According to r²SCAN, Sc3NiRh (space group P21/m) has a plasma frequency of 2.47 eV, a rms Fermi velocity of 2.68 ×10⁵ m/s, a resistivity times mean free path of 23.0 ×10⁻¹⁶ Ω m², a lowest plasma frequency of 1.75 eV, a highest plasma frequency of 3.23 eV and a resistivity times mean free path along best axis of 14.0 ×10⁻¹⁶ Ω m².
At the r²SCAN level, Bi2OF4 (space group C2/c) shows an elastic constant (C44) of 34.3 GPa, an elastic constant (C55) of 35.5 GPa, an elastic constant (C66) of 23.0 GPa, an elastic constant (C15) of 4.2 GPa, an elastic constant (C25) of -8.0 GPa and an elastic constant (C35) of 6.4 GPa.
According to r²SCAN, BaCaMgAl (space group F-43m) has a shear modulus of 16.1 GPa, a Young's modulus of 40.1 GPa, a Poisson ratio of 0.24, a density of 2.87 g/cm³, a hydrostatic bulk modulus of 25.8 GPa and a universal anisotropy index of 2.1.
At the r²SCAN level, Ag2ZnGa5 (space group C2/m) shows an interband ε2 (0.5 eV) of 140, an interband ε2 (0.75 eV) of 71, an interband ε2 (1 eV) of 55, an interband ε2 (1.25 eV) of 41, an interband ε2 (1.5 eV) of 38 and an interband ε2 (2 eV) of 24.
According to r2SCAN+U, Rb2Mn(SeO4)2·6H2O (space group P21/c) has an energy of formation of -1.27 eV per atom.
According to r2SCAN+rVV10, NaCuInBr6 (space group C2) has a distance to the next valence band of its spin of 0.27 eV.
According to r2SCAN+rVV10, La2YTe4 (space group Imma) has a states at the Fermi level per eV per atom of its element (La 5d) of 0.61, a states at the Fermi level per eV per atom of its element (La 4f) of 0.087, a states at the Fermi level per eV per atom of its element (Y 4d) of 0.65, a states at the Fermi level per eV per atom of its element (Te 5s) of 0.002 and a states at the Fermi level per eV per atom of its element (Te 5p) of 0.054.
According to r²SCAN, MgRuO4 (space group P21/c) has a mean Bader basin volume (Mg) of 4.6 Å³, a mean Bader basin volume (Ru) of 9.3 Å³ and a mean Bader basin volume (O) of 12.6 Å³.
At the r²SCAN level, Ba2PaOsO8 (space group P-1) shows a distance to the next valence band of its spin of 0.84 eV.
According to r²SCAN, CaZnAl (space group Imm2) has an elastic constant (C11) of 122 GPa, an elastic constant (C12) of 20.0 GPa, an elastic constant (C13) of 33.0 GPa, an elastic constant (C22) of 93.9 GPa, an elastic constant (C23) of 27.9 GPa and an elastic constant (C33) of 100 GPa.
At the r2SCAN+rVV10 level, C10H13ClN2O4S (space group C2/m) shows a volume of 10.1 Å³ per atom.
According to r²SCAN, ordered IrGe0.5Si0.5 (space group P21/c) has a resistivity times mean free path along worst axis of 30.3 ×10⁻¹⁶ Ω m².